Simulation summary

## chlorine substituted for one aluminum atom 2.7 Å beneath the aluminum-terminated (110) surface of gamma TiAl, (hkl) based on the 4-atom cell, Cl displaced from the site after relaxation
rev-vdW-DF2 results
height of Cl above the clean surface's top atoms: -2.71 Å
displacement of Cl from the lattice site: 0.81 Å
distance from Cl to the nearest Ti: 2.44 Å
distance from Cl to the nearest Al: 2.88 Å
Bader charge of Cl: -0.99 e
largest displacement of a host atom: 0.14 Å

## (30-31)[1-210] symmetric tilt grain boundary in AlB2-type TiB2
PBEsol + Landauer transport results
remark: the same calculation in r2SCAN missed its lab check on pure metals' clean boundaries
specific resistance: 3.95 fΩ m²
mean electron reflection probability: 57.4 %
Landauer conductance per area: 0.1455 ×10¹⁵ S/m²

## yttrium aluminum garnet (Y₃Al₅O₁₂), Naᵢ defect
DD-RSH-CAM results
distance from the Na atom to its nearest neighbour, O (charge +1): 1.99 Å
distance from the Na atom to its nearest neighbour, O (charge 0): 1.99 Å

## gas-phase dissociation CoH(chd)⁺ (rearranged) → CoH⁺ + chd, chd: 1,3-cyclohexadiene
ωB97M-V//ωB97X-D3(BJ) results
remark: not checked against measurements; spin-contaminated
dissociation energy at 0 K: 2.88 eV

## amorphous InGaZnO₄ (quenching rate = 3 K/ps) with one O atom replaced by F, original site bonds O–Ga 1.87 Å, O–Zn 2.06 Å, O–In 2.12 Å, E_F = E_CBM, chemical potentials from ½F₂ and ½O₂
HSE06 (relaxed in HSE06) results
remark: a learned potential made the glass; not checked against measurements; one site in one model; includes a lasting rearrangement of the glass
formation energy (charge +1): -1.09 eV

## H2O impurity (one molecule, intact or as two OH) in amorphous 1:2:1 In-Ga-Zn oxide, at a site beside a void where it rests at charge 0 as two hydroxyls, with O bonded to In at 2.12 Å, In at 2.13 Å, and O bonded to Ga at 1.92 Å, Ga at 1.99 Å, Fermi level at the conduction band minimum, against water vapour
HSE06 results
remark: a learned potential made the glass; not checked against measurements, and a related check on crystals missed; without dispersion; one site in one model; includes a lasting rearrangement of the glass
formation energy (charge 0): -1.23 eV

## sellaite (MgF₂), Siᵢ defect
DD-RSH-CAM results
remark: a lower state may be missing; a charge may not be stable; this method missed its lab check on levels
emission width at 300 K (hole capture at charge +1): 1.11 eV

## freestanding HfO₂ membrane with (112) faces and 8 cation layers, derived from the tetragonal P42/nmc polymorph, planes indexed using lattice constants 3.6, 3.6, 5.2 Å, after adsorption of 1 NH₃ on each face of the 36 Å² cell
r2SCAN on r2SCAN+rVV10 geometries results
remark: not checked against measurements
energy of the crystal that it was cut from relative to the bulk monoclinic (P21/c) phase: 147.5 meV per cation

## Si₃N₄/Si(001), Si atom (bonded to 1 N at 1.95 Å and 2 Si at 2.46 to 2.49 Å; 3.5 Å from the defect's centre; 1.2 Å into the Si from the interface) at a Si vacancy with added 2 H (charge +1; spin moment 1 μB; 3.8 Å into the Si from the interface) in a stack
HSE06 results
remark: one small model of the interface
intrinsic-atomic-orbital (IAO) charge of Si (ground state): 0.26 e

## CoSi₂, (112) face, fluorite-type, no reconstruction, stoichiometric stepped surface with (111) terraces ending in a full Si-Co-Si layer, edge termination ranked second in stability by PBEsol at the midpoint of the chemical potential range, minimum coordination number 5 (on Si)
PBEsol results
remark: not checked against measurements
work function: 4.89 eV

## a single Ru adatom on two layers of pseudomorphic Pt on Ir(111)
r2SCAN+rVV10 results
remark: not checked against measurements; the added element's arrangement is assumed
hopping diffusion barrier in the easiest direction: 0.171 eV

## wurtzite GaN (#186), Hf_Ga defect, lowest formation energy configuration for each q
DD-r2SCAN results
remark: not checked against measurements
lowest principal value of the elastic dipole (positive if it expands the crystal) (charge +1, Fermi level at the valence band top): 5.2 eV
middle principal value of the elastic dipole (positive if it expands the crystal) (charge +1, Fermi level at the valence band top): 11.7 eV
highest principal value of the elastic dipole (positive if it expands the crystal) (charge +1, Fermi level at the valence band top): 11.7 eV

## adsorbed RhCl₃ on the Si-terminated (011) surface of MnP-type RhSi (axis convention b < a < c)
detailed balance with unit sticking on optB88-vdW//rev-vdW-DF2 results
remark: the same calculation in rev-vdW-DF2 missed its lab check on binding energies; some starts fell apart, so it may be short-lived
log10 of the desorption rate constant in s⁻¹ (200 °C): -32.4
log10 of the desorption rate constant in s⁻¹ (300 °C): -23.7
log10 of the desorption rate constant in s⁻¹ (400 °C): -17.5

## single gas-phase pair of neutral He and Sb atoms, zero of energy at infinitely separated atoms, lowest electronic state obtained
scalar-relativistic CCSD(T) results
remark: not checked against measurements
interaction energy (1.4 Å apart): 5.181 eV
interaction energy (1.5 Å apart): 3.908 eV
interaction energy (1.6 Å apart): 3.097 eV
interaction energy (1.8 Å apart): 2.232 eV
interaction energy (2 Å apart): 1.467 eV
interaction energy (2.2 Å apart): 0.845 eV

## the reaction CCHCHCHCH(C)O* → CHCHCHC* + CCHO* on Ru(10-11)
rev-vdW-DF2 results
C-C distance in the transition state (breaking bond): 1.96 Å
magnitude of the transition state's imaginary frequency (rigid slab): 459 cm-1
net Bader charge on the adsorbate in the transition state: -1.71 e
zero-point correction to the forward barrier: -0.07 eV

## the reaction Ru(cyclo[CCHCHCHCHCH])(chd)* → Ru(chd)* + cyclo[CCHCHCHCHCH]* on Ru/Si-terminated CsCl-type RuSi(110), chd: 1,3-cyclohexadiene
r2SCAN+rVV10//rev-vdW-DF2 results
remark: the same calculation in rev-vdW-DF2 missed its lab check
activation barrier from the adsorbed reactant: 0.92 eV